According to PET-OMat-S (machine-learned potential), the neutral Cu self-interstitial (Cu_i) in Cu2Al3 (P-3m1, no. 164) (supercell of 45 atoms, under aluminum-rich conditions) has a formation energy of 0.4 eV.

According to SevenNet-0 (machine-learned potential), a neutral vacancy on the Ti sublattice (V_Ti) in NaTiSi2O6 (C2/c, no. 15) (40-atom supercell, referenced to the pure elements) has a formation energy of 3.4 eV.

According to DFT-PBEsol, a neutral vacancy on the N sublattice (V_N) (site 3 of 4) in Hf3Nb5N8 (Pmm2, no. 25) (32-atom supercell, referenced to the pure elements) (remark: doubtful) has a formation energy of 3.3 eV.

According to PET-OMat-S (machine-learned potential), a neutral vacancy on the P sublattice (V_P) (next to 1 Cd, 4 Li and 3 Zn) in Li2CdZnP2 (R3m, no. 160) (24-atom supercell, referenced to the pure elements) has a formation energy of 2.5 eV.

At the DFT (LDA) level, a neutral N vacancy (next to 4 Nb and 2 Ta) in TaNbN2 (Pmma) (32-atom cell, from the pure elements) (remark: doubtful: it includes the strain energy of another functional's geometry) shows a formation energy of 4.1 eV.

According to PET-OMat-S+D3(BJ) (machine-learned potential), a neutral vacancy on the Cd sublattice (V_Cd) (site 6 of 6) in Cd6TeS3Se2 (Cm, no. 8) (36-atom supercell, referenced to the pure elements) has a formation energy of 3.1 eV.

According to DFT-PBE, a neutral Ga vacancy (site 4 of 4) in In2Ga4N3As3 (P3m1) (36-atom cell, from the pure elements) has a formation energy of 1.9 eV.

According to r2SCAN+D3(BJ)-ATM, a neutral vacancy on the O sublattice (V_O) (site 1 of 9) in Ba2SrTi3O9 (Pm, no. 6) (30-atom supercell, referenced to the pure elements) (remark: doubtful: it includes the strain energy of another functional's geometry) has a formation energy of 6.0 eV.

According to MACE-MPA-0+D3(BJ) (machine-learned potential), neutral Sb on the Bi site (Sb_Bi) (site 1 of 3) in a sheet of Bi3SbTe6 (20-atom supercell, referenced to the pure elements) has a formation energy of 0.3 eV.

At the DFT-r2SCAN level, a neutral Cu vacancy (site 2 of 2) in Cu6GaSn (P-6m2) (24-atom cell, from the pure elements) shows a formation energy of 0.5 eV.

At the PET-MAD-S 1.6 (machine-learned potential) level, a neutral vacancy on the Si sublattice (V_Si) in chalcopyrite BeSiN2 (I-42d, no. 122) (32-atom supercell, referenced to the pure elements) shows a formation energy of 9.7 eV.

At the DFT-PBE level, a neutral vacancy on the B sublattice (V_B) (next to 3 N and 1 P) in B2NP (R3m, no. 160) (28-atom supercell, referenced to the pure elements) (remark: doubtful: it includes the strain energy of another functional's geometry) shows a formation energy of 1.0 eV.